First-principles data

crystal  case  theory  remark  attractive interaction energy with a neighbouring Ru vacancy (negative if repulsive) [eV]
magnesium in place of an ruthenium atom in amorphous Ru72B28  arithmetic mean over sites  RPBE on r2SCAN geometries  not checked against measurements; a learned potential made the glass; some hops differ from the host atom's; only 1 site gave a value; sites were chosen for an easy hop of the host's atom  0.22